Simulation summary

With HSE06, we obtain for an O vacancy near the SiO₂/4H-SiC(11̄00) interface (5.5 Å into the amorphous SiO2 from interface 1, at a site bonded to 2 Si) (remark: one site in one model; a metastable level; this method missed its lab check; includes rebonding) a fixed-geometry +1 → 0 level above the valence-band edge of 4H-SiC of 3.36 eV, an E_rel (q: +1 → 0, after the vertical transition) of 3.12 eV and a ΔQ = (Σ mi ΔR_i²)^½ between charge states +1 and 0 of 7.7 amu^½ Å.